Computed values

Ir₂RuWO₈ (Cmm2) / PET-MAD-S 1.6 (machine-learned potential) / bulk modulus K 239 GPa
RhNa₃O₄ (I4/mmm) / MACE-MPA-0 (machine-learned potential) / bulk modulus K 56 GPa
Ga₄P₃N (Pm3̄m) / PET-OMat-S (machine-learned potential) / bulk modulus K 105 GPa
Cd₃BeSeTe₃ (Amm2) / PET-MAD-S 1.6 (machine-learned potential) / bulk modulus K 44 GPa
IrMnHfGe (F4̄3m), keeping the TiMnIrGe lattice / r²SCAN / bulk modulus K 332 GPa
Bi₂Zn₂Ca (P3̄m1) / BEEF-vdW (remark: doubtful: the cell is unstable against strain in DFT) / bulk modulus K 33 GPa
Ni₂PdCu₅ (I4/mmm) / GGA-PBEsol / bulk modulus K 188 GPa
BaAuO2 (Cmmm) / SevenNet-0 (machine-learned potential) / bulk modulus K 69 GPa
Nb₂CuSb₃ (P4̄m2) / GGA-PBEsol / bulk modulus K 135 GPa
FeLu₃O₆ (Cmc2₁) / PET-OMat-S (machine-learned potential) / bulk modulus K 146 GPa
Ru₅Ge (Cmmm) / PET-OMat-S (machine-learned potential) / bulk modulus K 243 GPa
SnPdCa (P2₁/c) / r²SCAN (remark: doubtful: this method may have relaxed the cell to another structure than the given one) / bulk modulus K 51 GPa